DFT results

PbAlO3 (No. 221) was studied in r2SCAN-L, where its average DOS within approximately ±0.4 eV of the Fermi level equals 0.626 states/eV per atom.
Within PBEsol, a W-for-Zr substitution (15-fold site) in Zr3Pd2Zn7 (No. 12) (sublattice concentration 1/9) is found to have a substitutional energy of 1.2 eV.
A film, in (001) orientation, of TaNb11 (film thickness ~15 Å) was studied in r²SCAN, where its workfunction equals 3.6 eV.
Bi substituting for Si in CaMoSiO5 (C2/c) (1 in 4) was studied in SCAN+rVV10, where its net spin magnetic moment per cell equals 7 μ_B and its largest atomic spin magnetic moment equals 1.592 μ_B.
Within PBEsol, the (001) surface of K2NiF4-type Ca2SiO4 (I4/mmm) (17.4 Å film) is found to have an ionization potential (IP) of 4.0 eV.
Within LDA, a Ti-for-Hf substitution in HfIrAl5 (No. 123) (sublattice concentration 1/4) (remark: doubtful: it includes the strain energy of another functional's geometry) is found to have a substitutional energy of 0.2 eV.
Within HSE12s, the (100) surface of BiF3 (Pnma) (16.3 Å film) is found to have an electron affinity χ of 2.6 eV.
KO(110) surface (No. 64) (9.6 Å slab) was studied in PBEsol, where its surface energy σ equals 0.4 J/m2.
Within PBEsol, neutral antisite Sc on the In sublattice (site 4 of 4) in ScIn4AlN6 (No. 5) (36-atom cell, chemical potentials of the pure elements) is found to have a formation energy of -3.4 eV.
Within r²SCAN, MnCoPd3Ni3 (No. 99) is found to have a length of lattice vector a of 3.740 angstrom and a unit cell dimension c of 7.321 angstrom.
Within HSE06, a Bi-for-Sb substitution (site 4 of 6) in Ga2Al2AsSb3 (No. 8) (sublattice concentration 1/18) is found to have a calculated maximum gap around the Fermi energy of 0.262 eV and a calculated ε(lowest unoccupied) − ε(highest occupied) of 0.262 eV.
Within HSE06, V2W7 (No. 164) is found to have an average DOS within approximately ±0.4 eV of the Fermi level of 0.344 states/eV per atom.
BaLaBi(100) surface (No. 139) (9.9 Å slab) was studied in MACE-MPA-0 (machine-learned potential), where its surface energy σ equals 0.5 J/m2.
Neutral interstitial H in TiCo2Pt (No. 131) (cell size N_atoms = 32) was studied in PBEsol (remark: doubtful: the run may have ended in a false, metastable or unconverged electronic or spin state), where its spin polarization near the Fermi level equals -29.53 %.
Ag2HgGeS4 (No. 121) was studied in HSE06, where its calculated maximum gap around the Fermi energy equals 1.234 eV and its calculated ε(lowest unoccupied) − ε(highest occupied) equals 1.234 eV.
A Sn-for-Al substitution (5-fold site) in Ba2In5Al3 (No. 21) (sublattice concentration 1/9) was studied in r2SCAN+SOC, where its average DOS within approximately ±0.4 eV of the Fermi level equals 0.279 states/eV per atom.